Formula	Symmetry	Case	Functional	Remark	Result
tetragonal BaS4Sr3	P4/mmm	(110) slab, 9.1 Å thin film	PET-MAD-S 1.6+D3(BJ) (machine-learned potential)	-	γ_surf 0.52 J/m²
tetragonal FeHf4Si	P4/mcc	(101) slab, 8.2 Å thin film	LDA	doubtful: it includes the strain energy of another functional's geometry	γ_surf 2.38 J/m²
hexagonal AlC2InV4	P-6m2	(11-20) slab, 5.9 Å thin film	HSEsol	-	work function φ 3.98 eV
trigonal MgS5SeZn5	P3m1	Bi incorporated on the Se sublattice, 1 out of 4	HSE06	doubtful: the k-mesh, or the interpolation on it, may be too coarse	net magnetic moment of the simulation cell (spin only) 0.000 μ_B; maximum local spin moment 0.000 μ_B
tetragonal Al4As3GaSb2	I-4m2	(100) slab, 8.3 Å thin film	r2SCAN	-	valence band maximum below the vacuum level 5.15 eV
tetragonal As5Ga7P2	I-4m2	neutral As vacancy defect (site 2 of 3), calculated in a cell of 28 atoms	r2SCAN	-	mean radial displacement of the defect's first coordination shell (positive outward) -0.175 Å; maximum host-atom displacement 0.993 Å
cubic Fe4HfTa	F-43m	Al incorporated on the Fe sublattice, 1 out of 16	HSE06	doubtful	net magnetic moment of the simulation cell (spin only) 30.76 μ_B
SrHOBr	C2/m	(010) surface, 6.4 Å film	HISS	-	valence band maximum below the vacuum level 7.24 eV